Relaxed structures from a DFT study of acetic acid adsorbed on β-Si3N4(0001) with 6.0 Si-H and 6.0 NH per nm²

They can include metastable forms and reference structures, such as a clean host or a free molecule. Learned potentials proposed many of the starting structures, and made any amorphous part.

A slab (C2H40N60O2Si45), relaxed in r2SCAN+rVV10 with the first 60 atoms held:
149
Lattice="13.1581 0 0 -6.5791 11.3953 0 0 0 29" pbc="T T F"
H 10.907 0.976 5
H 6.859 1.361 5
H 1.971 1.461 5
H 4.328 4.775 5
H 0.28 5.159 5
H 8.55 5.26 5
H -2.251 8.573 5
H 6.859 8.957 5
H 1.971 9.058 5
H 4.546 1.866 5.36
H -0.657 2.727 5.36
H 9.268 3.005 5.359
H -2.033 5.664 5.36
H 5.922 6.525 5.36
H 2.689 6.803 5.359
H 4.546 9.463 5.36
H -0.657 10.323 5.36
H -3.89 10.602 5.359
N 8.772 0 6.197
Si 10.487 0.212 6.197
Si 7.731 1.379 6.197
Si 1.52 2.207 6.197
N -0.203 2.392 6.197
N 4.609 2.426 6.197
N 8.752 2.779 6.197
N 2.193 3.798 6.197
Si 3.908 4.011 6.197
Si 1.152 5.177 6.197
Si 8.099 6.006 6.197
N -1.97 6.225 6.197
N 6.376 6.191 6.197
N 2.173 6.577 6.197
N -4.386 7.597 6.197
Si -2.672 7.809 6.197
Si 7.731 8.975 6.197
Si 1.52 9.804 6.197
N -0.203 9.989 6.197
N 4.609 10.023 6.197
N -4.406 10.375 6.197
N 4.386 0 7.649
N 10.985 1.02 7.649
N 1.97 1.372 7.649
N 6.782 1.406 7.649
Si 5.059 1.591 7.649
Si -1.152 2.42 7.649
Si 9.251 3.586 7.649
N -2.193 3.799 7.649
N 4.406 4.818 7.649
N 0.203 5.205 7.649
N 8.549 5.171 7.649
Si -1.52 5.389 7.649
Si 5.427 6.218 7.649
Si 2.672 7.384 7.649
N 4.386 7.597 7.649
N -2.173 8.617 7.649
N 1.97 8.969 7.649
N 6.782 9.003 7.649
Si 5.059 9.188 7.649
Si -1.152 10.017 7.649
Si -3.908 11.183 7.649
N 8.771 0.001 9.113
Si 10.488 0.201 9.094
Si 7.739 1.388 9.096
Si 1.508 2.21 9.095
N -0.217 2.392 9.1
N 4.616 2.412 9.106
N 8.759 2.792 9.102
N 2.192 3.799 9.116
Si 3.91 3.999 9.095
Si 1.16 5.185 9.092
Si 8.089 6.009 9.096
N -1.96 6.213 9.101
N 6.36 6.191 9.103
N 2.181 6.59 9.103
N -4.385 7.597 9.112
Si -2.668 7.797 9.096
Si 7.741 8.982 9.094
Si 1.508 9.81 9.093
N -0.22 9.99 9.105
N 4.616 10.01 9.103
N -4.397 10.389 9.105
N 10.968 1.018 10.533
N 1.976 1.39 10.539
N 6.796 1.394 10.54
N 4.382 4.819 10.536
N 0.213 5.193 10.534
N 8.556 5.187 10.535
N -2.188 8.608 10.54
N 1.98 8.989 10.534
N 6.794 8.985 10.534
Si 5.08 1.588 10.57
Si -1.165 2.408 10.56
Si 9.243 3.601 10.569
Si -1.508 5.388 10.568
Si 5.417 6.204 10.567
Si 2.666 7.406 10.563
Si 5.079 9.188 10.566
Si -1.162 9.997 10.571
Si -3.917 11.199 10.571
N -2.192 3.798 10.657
N 4.386 7.598 10.679
N -2.193 11.394 10.685
N -0.153 2.381 11.947
Si 10.479 0.253 12.007
Si 7.714 1.363 12.012
Si 1.549 2.198 12.011
N 4.6 2.488 11.954
N 8.72 2.745 11.959
Si 3.898 4.049 12.009
Si 1.135 5.154 11.991
Si 8.135 5.989 12.013
N 6.429 6.166 11.951
N -1.984 6.266 11.962
N 2.127 6.546 11.951
Si -2.679 7.832 12.013
Si 7.705 8.94 12.007
Si 1.562 9.799 12.008
N -0.143 9.962 11.955
N 4.603 10.085 11.95
N -4.459 10.338 11.954
N 8.775 0.004 12.164
N 2.19 3.801 12.172
N 8.773 7.592 12.16
H 4.546 1.93 12.796
H -0.63 2.759 12.756
H 9.259 2.982 12.787
H -2.134 5.657 12.762
H 5.973 6.487 12.795
H 2.656 6.761 12.786
H 4.55 9.526 12.792
H -0.597 10.296 12.795
H -3.932 10.553 12.791
H 10.961 1.025 13.173
H 1.993 1.399 13.175
H 6.793 1.373 13.174
H 4.367 4.836 13.173
H 0.218 5.204 13.163
H 8.565 5.191 13.176
H -2.21 8.626 13.171
H 2.01 8.995 13.169
H 6.786 8.957 13.168
O 10.859 3.818 14.05
H -0.119 4.31 14.551
C -1.693 3.377 15.005
O -0.417 3.701 15.258
H 9.855 2.262 15.827
H 11.44 1.457 15.888
C 10.916 2.408 16
H 11.099 2.764 17.014

A slab (C2H40N60O2Si45), relaxed in r2SCAN+rVV10 with the first 60 atoms held:
149
Lattice="13.1581 0 0 -6.5791 11.3953 0 0 0 29" pbc="T T F"
H 10.907 0.976 5
H 6.859 1.361 5
H 1.971 1.461 5
H 4.328 4.775 5
H 0.28 5.159 5
H 8.55 5.26 5
H -2.251 8.573 5
H 6.859 8.957 5
H 1.971 9.058 5
H 4.546 1.866 5.36
H -0.657 2.727 5.36
H 9.268 3.005 5.359
H -2.033 5.664 5.36
H 5.922 6.525 5.36
H 2.689 6.803 5.359
H 4.546 9.463 5.36
H -0.657 10.323 5.36
H -3.89 10.602 5.359
N 8.772 0 6.197
Si 10.487 0.212 6.197
Si 7.731 1.379 6.197
Si 1.52 2.207 6.197
N -0.203 2.392 6.197
N 4.609 2.426 6.197
N 8.752 2.779 6.197
N 2.193 3.798 6.197
Si 3.908 4.011 6.197
Si 1.152 5.177 6.197
Si 8.099 6.006 6.197
N -1.97 6.225 6.197
N 6.376 6.191 6.197
N 2.173 6.577 6.197
N -4.386 7.597 6.197
Si -2.672 7.809 6.197
Si 7.731 8.975 6.197
Si 1.52 9.804 6.197
N -0.203 9.989 6.197
N 4.609 10.023 6.197
N -4.406 10.375 6.197
N 4.386 0 7.649
N 10.985 1.02 7.649
N 1.97 1.372 7.649
N 6.782 1.406 7.649
Si 5.059 1.591 7.649
Si -1.152 2.42 7.649
Si 9.251 3.586 7.649
N -2.193 3.799 7.649
N 4.406 4.818 7.649
N 0.203 5.205 7.649
N 8.549 5.171 7.649
Si -1.52 5.389 7.649
Si 5.427 6.218 7.649
Si 2.672 7.384 7.649
N 4.386 7.597 7.649
N -2.173 8.617 7.649
N 1.97 8.969 7.649
N 6.782 9.003 7.649
Si 5.059 9.188 7.649
Si -1.152 10.017 7.649
Si -3.908 11.183 7.649
N 8.772 -0.001 9.11
Si 10.488 0.201 9.094
Si 7.739 1.385 9.095
Si 1.509 2.211 9.093
N -0.218 2.393 9.103
N 4.617 2.413 9.104
N 8.76 2.791 9.103
N 2.193 3.798 9.122
Si 3.911 3.998 9.095
Si 1.161 5.185 9.093
Si 8.088 6.01 9.094
N -1.96 6.212 9.104
N 6.36 6.191 9.104
N 2.18 6.59 9.104
N -4.386 7.597 9.111
Si -2.669 7.799 9.095
Si 7.739 8.983 9.095
Si 1.509 9.808 9.094
N -0.218 9.988 9.103
N 4.617 10.01 9.104
N -4.399 10.389 9.104
N 10.963 1.022 10.533
N 1.985 1.392 10.532
N 6.793 1.384 10.533
N 4.375 4.826 10.532
N 0.214 5.181 10.534
N 8.562 5.19 10.533
N -2.194 8.618 10.534
N 1.979 8.987 10.534
N 6.793 8.984 10.534
Si 5.078 1.589 10.571
Si -1.164 2.407 10.565
Si 9.24 3.601 10.568
Si -1.504 5.388 10.568
Si 5.416 6.206 10.568
Si 2.663 7.402 10.567
Si 5.077 9.19 10.569
Si -1.16 10.002 10.568
Si -3.912 11.197 10.568
N -2.195 3.8 10.68
N 4.385 7.6 10.683
N -2.192 11.394 10.677
N -0.145 2.373 11.946
N 4.605 2.49 11.946
Si 10.473 0.256 12.007
Si 7.697 1.35 12.01
Si 1.556 2.182 12.006
N 8.698 2.743 11.951
Si 3.917 4.048 12.008
Si 1.117 5.154 12.007
Si 8.14 5.996 12.006
N 6.434 6.161 11.951
N -1.972 6.29 11.953
N 2.12 6.539 11.951
Si -2.682 7.851 12.008
Si 7.703 8.947 12.008
Si 1.559 9.796 12.008
N -0.146 9.962 11.954
N 4.605 10.092 11.953
N -4.458 10.341 11.953
N 8.771 0.002 12.158
N 2.196 3.796 12.218
N -4.385 7.597 12.157
H 4.567 1.99 12.828
H -0.604 2.669 12.798
H 9.187 2.991 12.801
H -2.026 5.734 12.796
H 5.977 6.471 12.798
H 2.625 6.774 12.795
H 4.552 9.535 12.796
H -0.598 10.31 12.791
H -3.953 10.58 12.797
H 10.946 1.043 13.168
H 1.982 1.381 13.17
H 6.782 1.367 13.171
H 4.374 4.85 13.163
H 0.206 5.166 13.173
H 8.585 5.196 13.169
H -2.212 8.636 13.171
H 2.009 8.993 13.168
H 6.787 8.961 13.171
H 2.237 3.732 14.116
O 3.965 2.37 14.871
O 2.18 3.713 15.108
C 3.152 2.927 15.579
C 3.107 2.811 17.073
H 2.188 2.299 17.364
H 3.967 2.253 17.427
H 3.079 3.802 17.525

A slab (C2H40N60O2Si45), relaxed in r2SCAN+rVV10 with the first 60 atoms held:
149
Lattice="13.1581 0 0 -6.5791 11.3953 0 0 0 29" pbc="T T F"
H 10.907 0.976 5
H 6.859 1.361 5
H 1.971 1.461 5
H 4.328 4.775 5
H 0.28 5.159 5
H 8.55 5.26 5
H -2.251 8.573 5
H 6.859 8.957 5
H 1.971 9.058 5
H 4.546 1.866 5.36
H -0.657 2.727 5.36
H 9.268 3.005 5.359
H -2.033 5.664 5.36
H 5.922 6.525 5.36
H 2.689 6.803 5.359
H 4.546 9.463 5.36
H -0.657 10.323 5.36
H -3.89 10.602 5.359
N 8.772 0 6.197
Si 10.487 0.212 6.197
Si 7.731 1.379 6.197
Si 1.52 2.207 6.197
N -0.203 2.392 6.197
N 4.609 2.426 6.197
N 8.752 2.779 6.197
N 2.193 3.798 6.197
Si 3.908 4.011 6.197
Si 1.152 5.177 6.197
Si 8.099 6.006 6.197
N -1.97 6.225 6.197
N 6.376 6.191 6.197
N 2.173 6.577 6.197
N -4.386 7.597 6.197
Si -2.672 7.809 6.197
Si 7.731 8.975 6.197
Si 1.52 9.804 6.197
N -0.203 9.989 6.197
N 4.609 10.023 6.197
N -4.406 10.375 6.197
N 4.386 0 7.649
N 10.985 1.02 7.649
N 1.97 1.372 7.649
N 6.782 1.406 7.649
Si 5.059 1.591 7.649
Si -1.152 2.42 7.649
Si 9.251 3.586 7.649
N -2.193 3.799 7.649
N 4.406 4.818 7.649
N 0.203 5.205 7.649
N 8.549 5.171 7.649
Si -1.52 5.389 7.649
Si 5.427 6.218 7.649
Si 2.672 7.384 7.649
N 4.386 7.597 7.649
N -2.173 8.617 7.649
N 1.97 8.969 7.649
N 6.782 9.003 7.649
Si 5.059 9.188 7.649
Si -1.152 10.017 7.649
Si -3.908 11.183 7.649
N 8.772 0.001 9.112
Si 10.489 0.203 9.096
Si 7.74 1.388 9.096
Si 1.506 2.21 9.096
N -0.219 2.394 9.102
N 4.616 2.411 9.105
N 8.758 2.792 9.101
N 2.192 3.798 9.114
Si 3.909 3.998 9.094
Si 1.161 5.185 9.092
Si 8.088 6.009 9.095
N -1.961 6.213 9.098
N 6.36 6.191 9.103
N 2.182 6.59 9.103
N -4.385 7.597 9.114
Si -2.667 7.797 9.095
Si 7.74 8.982 9.094
Si 1.509 9.81 9.094
N -0.22 9.99 9.105
N 4.616 10.01 9.103
N -4.397 10.389 9.105
N 10.969 1.019 10.535
N 1.972 1.39 10.54
N 6.797 1.396 10.54
N 4.383 4.817 10.534
N 0.213 5.198 10.534
N 8.552 5.185 10.536
N -2.184 8.606 10.541
N 1.98 8.989 10.533
N 6.794 8.982 10.534
Si 5.081 1.589 10.57
Si -1.164 2.409 10.568
Si 9.243 3.599 10.569
Si -1.506 5.386 10.56
Si 5.414 6.203 10.565
Si 2.664 7.405 10.564
Si 5.078 9.187 10.567
Si -1.16 9.999 10.572
Si -3.917 11.2 10.571
N -2.195 3.801 10.657
N 4.385 7.597 10.679
N -2.193 11.394 10.685
Si 10.483 0.254 12.013
Si 7.715 1.36 12.012
Si 1.541 2.2 12.013
N -0.158 2.391 11.957
N 4.603 2.488 11.955
N 8.723 2.743 11.961
Si 3.897 4.048 12.008
Si 1.134 5.15 11.994
Si 8.127 5.992 12.006
N 6.424 6.165 11.953
N -1.992 6.263 11.957
N 2.125 6.544 11.952
Si -2.683 7.835 12.011
Si 7.703 8.943 12.008
Si 1.564 9.799 12.008
N -0.143 9.961 11.955
N 4.604 10.083 11.95
N -4.456 10.335 11.954
N 8.777 0.003 12.161
N 2.191 3.799 12.164
N 8.77 7.59 12.166
H -2.254 5.618 12.694
H 4.541 1.928 12.795
H -0.63 2.757 12.779
H 9.307 2.93 12.772
H 5.97 6.508 12.79
H 2.656 6.759 12.786
H 4.562 9.53 12.796
H -0.594 10.303 12.794
H -3.941 10.561 12.794
H 10.961 1.026 13.176
H 1.991 1.4 13.175
H 6.793 1.369 13.172
H 4.365 4.836 13.171
H 0.228 5.178 13.17
H 8.566 5.191 13.171
H -2.21 8.625 13.171
H 2.01 8.994 13.168
H 6.786 8.958 13.17
O 10.908 3.761 14.051
H -0.817 5.498 14.475
C -2.323 4.502 15.012
O -1.454 5.499 15.218
H 9.002 5.181 15.784
H 9.312 3.461 16.061
C 9.766 4.448 16.052
H 10.156 4.714 17.032

A slab (C2H40N60O2Si45), relaxed in r2SCAN+rVV10 with the first 60 atoms held:
149
Lattice="13.1581 0 0 -6.5791 11.3953 0 0 0 29" pbc="T T F"
H 10.907 0.976 5
H 6.859 1.361 5
H 1.971 1.461 5
H 4.328 4.775 5
H 0.28 5.159 5
H 8.55 5.26 5
H -2.251 8.573 5
H 6.859 8.957 5
H 1.971 9.058 5
H 4.546 1.866 5.36
H -0.657 2.727 5.36
H 9.268 3.005 5.359
H -2.033 5.664 5.36
H 5.922 6.525 5.36
H 2.689 6.803 5.359
H 4.546 9.463 5.36
H -0.657 10.323 5.36
H -3.89 10.602 5.359
N 8.772 0 6.197
Si 10.487 0.212 6.197
Si 7.731 1.379 6.197
Si 1.52 2.207 6.197
N -0.203 2.392 6.197
N 4.609 2.426 6.197
N 8.752 2.779 6.197
N 2.193 3.798 6.197
Si 3.908 4.011 6.197
Si 1.152 5.177 6.197
Si 8.099 6.006 6.197
N -1.97 6.225 6.197
N 6.376 6.191 6.197
N 2.173 6.577 6.197
N -4.386 7.597 6.197
Si -2.672 7.809 6.197
Si 7.731 8.975 6.197
Si 1.52 9.804 6.197
N -0.203 9.989 6.197
N 4.609 10.023 6.197
N -4.406 10.375 6.197
N 4.386 0 7.649
N 10.985 1.02 7.649
N 1.97 1.372 7.649
N 6.782 1.406 7.649
Si 5.059 1.591 7.649
Si -1.152 2.42 7.649
Si 9.251 3.586 7.649
N -2.193 3.799 7.649
N 4.406 4.818 7.649
N 0.203 5.205 7.649
N 8.549 5.171 7.649
Si -1.52 5.389 7.649
Si 5.427 6.218 7.649
Si 2.672 7.384 7.649
N 4.386 7.597 7.649
N -2.173 8.617 7.649
N 1.97 8.969 7.649
N 6.782 9.003 7.649
Si 5.059 9.188 7.649
Si -1.152 10.017 7.649
Si -3.908 11.183 7.649
N 8.771 0 9.114
Si 10.488 0.199 9.094
Si 7.74 1.387 9.092
Si 1.509 2.21 9.095
N -0.219 2.393 9.103
N 4.618 2.415 9.098
N 8.761 2.792 9.103
N 2.194 3.798 9.114
Si 3.912 3.999 9.095
Si 1.161 5.184 9.094
Si 8.088 6.012 9.094
N -1.963 6.211 9.103
N 6.359 6.191 9.105
N 2.183 6.59 9.105
N -4.386 7.598 9.112
Si -2.669 7.799 9.096
Si 7.74 8.985 9.096
Si 1.506 9.807 9.096
N -0.219 9.991 9.102
N 4.616 10.008 9.105
N -4.4 10.389 9.101
N 10.962 1.019 10.534
N 1.973 1.386 10.536
N 6.792 1.4 10.534
N 4.395 4.808 10.541
N 0.214 5.184 10.534
N 8.559 5.19 10.533
N -2.19 8.616 10.535
N 1.972 8.986 10.54
N 6.796 8.992 10.54
Si 5.073 1.588 10.561
Si -1.165 2.404 10.565
Si 9.243 3.606 10.564
Si -1.502 5.388 10.567
Si 5.419 6.201 10.572
Si 2.662 7.402 10.571
Si 5.081 9.186 10.57
Si -1.164 10.005 10.568
Si -3.916 11.195 10.569
N 4.384 0.002 10.658
N -2.194 3.798 10.678
N 4.386 7.596 10.685
Si 10.476 0.249 12.008
Si 7.713 1.352 11.994
Si 1.548 2.193 12.006
N -0.155 2.367 11.953
N 4.586 2.465 11.957
N 8.704 2.746 11.952
Si 3.896 4.037 12.01
Si 1.124 5.144 12.007
Si 8.143 6.001 12.008
N 6.437 6.163 11.955
N -1.976 6.284 11.95
N 2.123 6.536 11.954
Si -2.675 7.85 12.013
Si 7.715 8.956 12.011
Si 1.541 9.797 12.012
N -0.158 9.988 11.957
N 4.603 10.085 11.955
N -4.436 10.339 11.96
N 8.77 0.001 12.164
N 2.191 3.792 12.165
N -4.382 7.599 12.161
H 4.325 1.822 12.696
H -0.609 2.708 12.79
H 9.234 2.961 12.786
H -2.018 5.731 12.796
H 5.985 6.505 12.793
H 2.637 6.763 12.795
H 4.542 9.525 12.795
H -0.631 10.354 12.778
H -3.85 10.525 12.771
H 10.944 1.037 13.171
H 1.986 1.394 13.172
H 6.808 1.38 13.172
H 4.368 4.827 13.171
H 0.206 5.16 13.17
H 8.589 5.196 13.168
H -2.197 8.621 13.176
H 1.992 8.996 13.174
H 6.793 8.965 13.172
O -2.248 11.342 14.035
H 5.751 1.689 14.479
C 4.25 0.677 15.002
O 5.108 1.683 15.217
H -3.957 11.075 15.93
H 2.533 1.456 15.953
C 3.195 0.594 16.055
H 3.642 0.64 17.047
